DFT results

delta-Ga3Ni5, r2SCAN-optimized geometry with lattice parameters c < a < b / r2SCAN with spin–orbit coupling + Boltzmann transport with a constant mean free path (remark: the same calculation in r2SCAN missed its lab check; a component's sign depends on the scattering that is assumed) / ordinary Hall effect (OHE) coefficient in a weak a-axis magnetic field at 295 K (negative for electrons): -2.26 ×10⁻¹⁰ m³/C / ordinary R_H (B ∥ b, B → 0, 295 K): -3.35 ×10⁻¹⁰ m³/C / ordinary Hall coefficient R_0 in the low-field limit (T = 295 K, H ∥ c, negative for electrons): -0.547 ×10⁻¹⁰ m³/C / ordinary R_H at 295 K (low-field limit, directional average, negative if electron-like): -2.05 ×10⁻¹⁰ m³/C
L12 Ir3Hf, r2SCAN-relaxed structure / HSE06 + Boltzmann transport with a constant relaxation time (remark: the same calculation in r2SCAN missed its lab check on Hall coefficients for a constant mean free path) / ordinary Hall effect (OHE) coefficient at 295 K (weak field, negative for electrons): 3.11 ×10⁻¹⁰ m³/C
SrPtIn [Pnma], r2SCAN structure, axes b < a < c / r2SCAN + Boltzmann transport with a constant mean free path (remark: this method missed its lab check; the bands' parts of the mean Hall coefficient nearly cancel, so unequal scattering could change even its sign; so anisotropic that a polycrystal's value can lie far from the mean) / ordinary Hall effect (OHE) coefficient in a weak a-axis magnetic field at 295 K (negative for electrons): 3.69 ×10⁻¹⁰ m³/C / ordinary R_H (B ∥ b, B → 0, 295 K): -4.60 ×10⁻¹⁰ m³/C / ordinary Hall coefficient R_0 in the low-field limit (T = 295 K, H ∥ c, negative for electrons): 2.62 ×10⁻¹⁰ m³/C / ordinary R_H at 295 K (low-field limit, directional average, negative if electron-like): 0.571 ×10⁻¹⁰ m³/C
Lu7Te [Cmcm], r2SCAN-optimized geometry with lattice parameters a < b < c / HSE06 + Boltzmann transport with a constant relaxation time (remark: the same calculation in r2SCAN missed its lab check on Hall coefficients for a constant mean free path; a lower, magnetic state may exist; so anisotropic that a polycrystal's value can lie far from the mean) / ordinary Hall effect (OHE) coefficient in a weak a-axis magnetic field at 295 K (negative for electrons): -15.5 ×10⁻¹⁰ m³/C / ordinary R_H (B ∥ b, B → 0, 295 K): -0.082 ×10⁻¹⁰ m³/C / ordinary Hall coefficient R_0 in the low-field limit (T = 295 K, H ∥ c, negative for electrons): -5.48 ×10⁻¹⁰ m³/C / ordinary R_H at 295 K (low-field limit, directional average, negative if electron-like): -7.01 ×10⁻¹⁰ m³/C
YAg2In [Fm-3m], r2SCAN structure / r2SCAN with spin–orbit coupling + Boltzmann transport with a constant mean free path (remark: the same calculation in r2SCAN missed its lab check; the mean Hall coefficient's sign depends on the scattering that is assumed) / ordinary Hall effect (OHE) coefficient at 295 K (weak field, negative for electrons): 0.407 ×10⁻¹⁰ m³/C
Pd2Y3 [R-3], r2SCAN-relaxed structure / PBEsol + Boltzmann transport with a constant relaxation time (remark: the same calculation in r2SCAN missed its lab check on Hall coefficients for a constant mean free path; a lower, magnetic state may exist) / ordinary Hall effect (OHE) coefficient in a weak a-axis magnetic field at 295 K (negative for electrons): -4.28 ×10⁻¹⁰ m³/C / ordinary Hall coefficient R_0 in the low-field limit (T = 295 K, H ∥ c, negative for electrons): 1.94 ×10⁻¹⁰ m³/C / ordinary R_H at 295 K (low-field limit, directional average, negative if electron-like): -2.20 ×10⁻¹⁰ m³/C
Ir3LuB2 [P6/mmm], r2SCAN-relaxed structure / LAK + Boltzmann transport with a constant relaxation time (remark: the same calculation in r2SCAN missed its lab check on Hall coefficients for a constant mean free path; the mean Hall coefficient's sign depends on the scattering that is assumed; so anisotropic that a polycrystal's value can lie far from the mean) / ordinary Hall effect (OHE) coefficient in a weak a-axis magnetic field at 295 K (negative for electrons): 3.17 ×10⁻¹⁰ m³/C / ordinary Hall coefficient R_0 in the low-field limit (T = 295 K, H ∥ c, negative for electrons): -4.98 ×10⁻¹⁰ m³/C / ordinary R_H at 295 K (low-field limit, directional average, negative if electron-like): 0.456 ×10⁻¹⁰ m³/C
Li2Si [R-3m], r2SCAN-relaxed structure / PBEsol + Boltzmann transport with a constant mean free path (remark: the same calculation in r2SCAN missed its lab check; so anisotropic that a polycrystal's value can lie far from the mean) / ordinary Hall effect (OHE) coefficient in a weak a-axis magnetic field at 295 K (negative for electrons): -4.08 ×10⁻¹⁰ m³/C / ordinary Hall coefficient R_0 in the low-field limit (T = 295 K, H ∥ c, negative for electrons): -1.89 ×10⁻¹⁰ m³/C / ordinary R_H at 295 K (low-field limit, directional average, negative if electron-like): -3.35 ×10⁻¹⁰ m³/C
cubic SnP / PBEsol + Boltzmann transport with electron-phonon scattering (remark: the same calculation in r2SCAN missed its lab check on Hall coefficients for a constant mean free path) / ordinary Hall effect (OHE) coefficient at 295 K (weak field, negative for electrons): -2.00 ×10⁻¹⁰ m³/C / phonon-limited Hall mobility μ_H at 295 K: 29 cm2/V·s
Sn3ZnZr5 [P6_3/mcm], r2SCAN-relaxed structure / LAK + Boltzmann transport with a constant mean free path (remark: the same calculation in r2SCAN missed its lab check; so anisotropic that a polycrystal's value can lie far from the mean) / ordinary Hall effect (OHE) coefficient in a weak a-axis magnetic field at 295 K (negative for electrons): -3.55 ×10⁻¹⁰ m³/C / ordinary Hall coefficient R_0 in the low-field limit (T = 295 K, H ∥ c, negative for electrons): 12.2 ×10⁻¹⁰ m³/C / ordinary R_H at 295 K (low-field limit, directional average, negative if electron-like): 1.71 ×10⁻¹⁰ m³/C
Heusler GaNbNi2, r2SCAN-relaxed structure / r2SCAN + Boltzmann transport with a constant relaxation time (remark: this method missed its lab check on Hall coefficients for a constant mean free path; the lattice has imaginary phonons at 295 K in one or more functionals) / ordinary Hall effect (OHE) coefficient at 295 K (weak field, negative for electrons): 1.60 ×10⁻¹⁰ m³/C
Al2Ti5C3 MAX phase, r2SCAN-relaxed structure / r2SCAN + Boltzmann transport with a constant mean free path (remark: this method missed its lab check; the bands' parts of the mean Hall coefficient nearly cancel, so unequal scattering could change even its sign; so anisotropic that a polycrystal's value can lie far from the mean) / ordinary Hall effect (OHE) coefficient in a weak a-axis magnetic field at 295 K (negative for electrons): -3.54 ×10⁻¹⁰ m³/C / ordinary Hall coefficient R_0 in the low-field limit (T = 295 K, H ∥ c, negative for electrons): 3.02 ×10⁻¹⁰ m³/C / ordinary R_H at 295 K (low-field limit, directional average, negative if electron-like): -1.35 ×10⁻¹⁰ m³/C
In2PdLa [Cmcm], r2SCAN-relaxed structure, a < c < b / HSE06 + Boltzmann transport with a constant relaxation time (remark: the same calculation in r2SCAN missed its lab check on Hall coefficients for a constant mean free path; a component's sign depends on the scattering that is assumed) / ordinary Hall effect (OHE) coefficient in a weak a-axis magnetic field at 295 K (negative for electrons): 0.791 ×10⁻¹⁰ m³/C / ordinary R_H (B ∥ b, B → 0, 295 K): -2.36 ×10⁻¹⁰ m³/C / ordinary Hall coefficient R_0 in the low-field limit (T = 295 K, H ∥ c, negative for electrons): 3.91 ×10⁻¹⁰ m³/C / ordinary R_H at 295 K (low-field limit, directional average, negative if electron-like): 0.782 ×10⁻¹⁰ m³/C
Zn12Y [I4/mmm], r2SCAN-relaxed structure / PBEsol + Boltzmann transport with a constant relaxation time (remark: the same calculation in r2SCAN missed its lab check on Hall coefficients for a constant mean free path; the mean Hall coefficient's sign depends on the scattering that is assumed) / ordinary Hall effect (OHE) coefficient in a weak a-axis magnetic field at 295 K (negative for electrons): -2.02 ×10⁻¹⁰ m³/C / ordinary Hall coefficient R_0 in the low-field limit (T = 295 K, H ∥ c, negative for electrons): 1.07 ×10⁻¹⁰ m³/C / ordinary R_H at 295 K (low-field limit, directional average, negative if electron-like): -0.994 ×10⁻¹⁰ m³/C
PdHf2Sb3 [P-4m2], r2SCAN-relaxed structure / HSE06 + Boltzmann transport with a constant mean free path (remark: the same calculation in r2SCAN missed its lab check; so anisotropic that a polycrystal's value can lie far from the mean) / ordinary Hall effect (OHE) coefficient in a weak a-axis magnetic field at 295 K (negative for electrons): 9.14 ×10⁻¹⁰ m³/C / ordinary Hall coefficient R_0 in the low-field limit (T = 295 K, H ∥ c, negative for electrons): -0.971 ×10⁻¹⁰ m³/C / ordinary R_H at 295 K (low-field limit, directional average, negative if electron-like): 5.77 ×10⁻¹⁰ m³/C
Sn3Pt2 [P6_3/mmc], r2SCAN-relaxed structure / r2SCAN with spin–orbit coupling + Boltzmann transport with a constant mean free path (remark: the same calculation in r2SCAN missed its lab check; so anisotropic that a polycrystal's value can lie far from the mean) / ordinary Hall effect (OHE) coefficient in a weak a-axis magnetic field at 295 K (negative for electrons): 1.17 ×10⁻¹⁰ m³/C / ordinary Hall coefficient R_0 in the low-field limit (T = 295 K, H ∥ c, negative for electrons): 0.565 ×10⁻¹⁰ m³/C / ordinary R_H at 295 K (low-field limit, directional average, negative if electron-like): 0.970 ×10⁻¹⁰ m³/C
PdZrSb [Pnma], at the r2SCAN equilibrium geometry, lattice constants ordered b < a < c / r2SCAN + Boltzmann transport with a constant mean free path (remark: this method missed its lab check) / ordinary Hall effect (OHE) coefficient in a weak a-axis magnetic field at 295 K (negative for electrons): 11.5 ×10⁻¹⁰ m³/C / ordinary R_H (B ∥ b, B → 0, 295 K): 5.14 ×10⁻¹⁰ m³/C / ordinary Hall coefficient R_0 in the low-field limit (T = 295 K, H ∥ c, negative for electrons): 6.70 ×10⁻¹⁰ m³/C / ordinary R_H at 295 K (low-field limit, directional average, negative if electron-like): 7.76 ×10⁻¹⁰ m³/C
C16 RhZr2, r2SCAN-relaxed structure / HSE06 + Boltzmann transport with a constant mean free path (remark: the same calculation in r2SCAN missed its lab check; the lattice has imaginary phonons at 295 K in one or more functionals) / ordinary Hall effect (OHE) coefficient in a weak a-axis magnetic field at 295 K (negative for electrons): 0.951 ×10⁻¹⁰ m³/C / ordinary Hall coefficient R_0 in the low-field limit (T = 295 K, H ∥ c, negative for electrons): -0.443 ×10⁻¹⁰ m³/C / ordinary R_H at 295 K (low-field limit, directional average, negative if electron-like): 0.486 ×10⁻¹⁰ m³/C
fluorite-type Ga2Au, r2SCAN-relaxed structure / r2SCAN with spin–orbit coupling + Boltzmann transport with a constant mean free path (remark: the same calculation in r2SCAN missed its lab check) / ordinary Hall effect (OHE) coefficient at 295 K (weak field, negative for electrons): 0.626 ×10⁻¹⁰ m³/C
Al2NiLu [Cmcm], r2SCAN-relaxed structure, a < c < b / r2SCAN with spin–orbit coupling + Boltzmann transport with a constant relaxation time (remark: the same calculation in r2SCAN missed its lab check on Hall coefficients for a constant mean free path; a component's sign depends on the scattering that is assumed; so anisotropic that a polycrystal's value can lie far from the mean) / ordinary Hall effect (OHE) coefficient in a weak a-axis magnetic field at 295 K (negative for electrons): -0.003 ×10⁻¹⁰ m³/C / ordinary R_H (B ∥ b, B → 0, 295 K): 2.16 ×10⁻¹⁰ m³/C / ordinary Hall coefficient R_0 in the low-field limit (T = 295 K, H ∥ c, negative for electrons): 3.19 ×10⁻¹⁰ m³/C / ordinary R_H at 295 K (low-field limit, directional average, negative if electron-like): 1.78 ×10⁻¹⁰ m³/C
C14 Be2Mo [P6_3/mmc], r2SCAN-relaxed structure / r2SCAN with spin–orbit coupling + Boltzmann transport with a constant mean free path (remark: the same calculation in r2SCAN missed its lab check; the mean Hall coefficient's sign depends on the scattering that is assumed) / ordinary Hall effect (OHE) coefficient in a weak a-axis magnetic field at 295 K (negative for electrons): 0.919 ×10⁻¹⁰ m³/C / ordinary Hall coefficient R_0 in the low-field limit (T = 295 K, H ∥ c, negative for electrons): 5.43 ×10⁻¹⁰ m³/C / ordinary R_H at 295 K (low-field limit, directional average, negative if electron-like): 2.42 ×10⁻¹⁰ m³/C
ZnLi2Si [P6_3/mmc], r2SCAN-relaxed structure / PBEsol + Boltzmann transport with a constant relaxation time (remark: the same calculation in r2SCAN missed its lab check on Hall coefficients for a constant mean free path; so anisotropic that a polycrystal's value can lie far from the mean) / ordinary Hall effect (OHE) coefficient in a weak a-axis magnetic field at 295 K (negative for electrons): -18.9 ×10⁻¹⁰ m³/C / ordinary Hall coefficient R_0 in the low-field limit (T = 295 K, H ∥ c, negative for electrons): 13.9 ×10⁻¹⁰ m³/C / ordinary R_H at 295 K (low-field limit, directional average, negative if electron-like): -8.00 ×10⁻¹⁰ m³/C
SnAuY [P6_3mc], r2SCAN-relaxed structure / r2SCAN + Boltzmann transport with a constant mean free path (remark: this method missed its lab check; the mean Hall coefficient's sign depends on the scattering that is assumed; the bands' parts of the mean Hall coefficient nearly cancel, so unequal scattering could change even its sign) / ordinary Hall effect (OHE) coefficient in a weak a-axis magnetic field at 295 K (negative for electrons): -66.9 ×10⁻¹⁰ m³/C / ordinary Hall coefficient R_0 in the low-field limit (T = 295 K, H ∥ c, negative for electrons): 36.2 ×10⁻¹⁰ m³/C / ordinary R_H at 295 K (low-field limit, directional average, negative if electron-like): -32.6 ×10⁻¹⁰ m³/C
Hf5Si3 [P63/mcm], r2SCAN structure / r2SCAN with spin–orbit coupling + Boltzmann transport with a constant mean free path (remark: the same calculation in r2SCAN missed its lab check; the mean Hall coefficient's sign depends on the scattering that is assumed) / ordinary Hall effect (OHE) coefficient in a weak a-axis magnetic field at 295 K (negative for electrons): -1.43 ×10⁻¹⁰ m³/C / ordinary Hall coefficient R_0 in the low-field limit (T = 295 K, H ∥ c, negative for electrons): -1.30 ×10⁻¹⁰ m³/C / ordinary R_H at 295 K (low-field limit, directional average, negative if electron-like): -1.39 ×10⁻¹⁰ m³/C